Computed values

DFT (r2SCAN) run on MnPdPt2Ni2 (P2/m, monoclinic) finished: electronic DOS in a window of about ±0.4 eV centered on the Fermi energy = 0.934 states/eV per atom, maximum spin magnetic moment on a single atom = 3.931 Bohr magnetons